First-principles data

compound	space group	method	result
AgCl<sub>2</sub>F<sub>4</sub>Pd	P-1, no. 2	r2SCAN	per-atom electron population of the occupied F(2p) states 5.6; centre of gravity of the occupied F 2p states with respect to the Fermi energy -3.28 eV
silver monofluoride (AgF)	Pmmn, no. 59	r2SCAN	mean atoms-in-molecules (AIM) basin volume for Ag 16.9 Å^3; mean atoms-in-molecules (AIM) basin volume for F 11.7 Å^3
Si2Se	Cmcm	r2SCAN+rVV10	electric field gradient V<sub>zz</sub> at Se -40.2 ×10²¹ V/m²; asymmetry parameter η of the Se EFG tensor 0.44
Au<sub>3</sub>Cl<sub>8</sub>K<sub>3</sub>	C2/c, no. 15	r2SCAN+rVV10	per-atom electron population of the occupied K(3p) states 6.0; centre of gravity of the occupied K 3p states with respect to the top of the valence band -13.16 eV; per-atom electron population of the occupied Au(5d) states 9.4; centre of gravity of the occupied Au 5d states with respect to the top of the valence band -3.39 eV; per-atom electron population of the occupied Cl(3p) states 5.5; centre of gravity of the occupied Cl 3p states with respect to the top of the valence band -3.23 eV
Co<sub>3</sub>Cu<sub>4</sub>O<sub>12</sub>Y	Im-3, no. 204	r2SCAN+U	average electron effective mass 2.20 m₀
Br<sub>4</sub>CuNaRb	P-1, no. 2	r2SCAN+U+rVV10	magnetic moment per atom 0.00 μB/atom
Ba<sub>2</sub>F<sub>2</sub>Se<sub>3</sub>V	Pnma, no. 62	r2SCAN	m<sub>h</sub>* (∥ a) 11 m₀; c-axis hole effective mass 16 m₀; effective mass of holes in the b direction 49 m₀
CaGaIrSr	R3m, no. 160	r2SCAN+rVV10	per-atom electron population of the occupied Ir(5d) states 8.4; centre of gravity of the occupied Ir 5d states with respect to the Fermi energy -2.46 eV; per-atom electron population of the occupied Ga(4s) states 1.5; centre of gravity of the occupied Ga 4s states with respect to the Fermi energy -6.90 eV; per-atom electron population of the occupied Ga(4p) states 2.5; centre of gravity of the occupied Ga 4p states with respect to the Fermi energy -3.01 eV